First-principles data

crystal; symmetry; system; theory; mean nearest-neighbor separation [Å]; shortest Ge–neighbor distance in the first coordination shell [Å]; longest Ge–neighbour distance in the first coordination sphere [Å]
orthorhombic Si3GeSn2; #44; +1.6% [001] uniaxial strain, lateral dimensions fixed; r2SCAN; 2.494; 2.457; 2.621